DFT results

low-density a-InGaZnO4 (ρ = 4.75 g/cm³), O atom (bonded to 2 In and 1 Ga; 3.11 Å from the defect) at interstitial H (charge +1; as a hydroxyl; nearest metals Ga at 2.5 Å, Ga at 2.5 Å, Zn at 2.6 Å, In at 2.9 Å and In at 3.2 Å)
functional: r2SCAN meta-GGA
remark: such values missed their lab check; a learned potential made the glass; the structure isn't a minimum in HSE06
quadrupole coupling C_Q of ¹⁷O: 5.00 MHz
field-gradient asymmetry η: 0.37